LAK on r2SCAN geometries predicts that a Ga atom (neighbours O at 1.84, 1.88 and 1.89 Å; nearest metal Ga at 3.17 Å; 1.64 Å from the defect) with the most spin in its sphere at an O vacancy (charge +1; the missing O was bonded to 3 Ga; nearest metals Ga at 1.6 Å, Ga at 2.3 Å, Ga at 2.5 Å, Ga at 2.9 Å and Ga at 3.3 Å) in amorphous GaZnO_x (Ga/Zn = 5/1) (remark: not checked against measurements; a learned potential made the glass; it may ionize in a larger cell; the isotropic part lacks core polarization; this form is never the stable one in HSE06) has an isotropic ⁶⁹Ga hyperfine coupling of 3079 MHz, a principal ⁶⁹Ga hyperfine value (smallest in size) of 3000 MHz, a principal ⁶⁹Ga hyperfine value (middle in size) of 3001 MHz and a principal ⁶⁹Ga hyperfine value (largest in size) of 3236 MHz.
r2SCAN meta-GGA gives a Ga atom (neighbours O at 1.82, 1.86 and 1.89 Å; nearest metal Ga at 3.19 Å; 1.73 Å from the defect) with the most spin in its sphere at an O vacancy (charge +1; the missing O was bonded to 1 In, 1 Ga and 1 Zn; nearest metals Ga at 1.7 Å, Zn at 2.1 Å, In at 2.4 Å, Zn at 3.0 Å and Ga at 3.5 Å) in glassy InGaZnO4 (remark: not checked against measurements; a learned potential made the glass; this method's Ga and In couplings were 30 to 70% too small in two measured radicals; the isotropic part lacks core polarization; this form is never the stable one in HSE06) an isotropic ⁶⁹Ga hyperfine coupling of 2097 MHz, a principal ⁶⁹Ga hyperfine value (smallest in size) of 2024 MHz, a principal ⁶⁹Ga hyperfine value (middle in size) of 2025 MHz and a principal ⁶⁹Ga hyperfine value (largest in size) of 2242 MHz.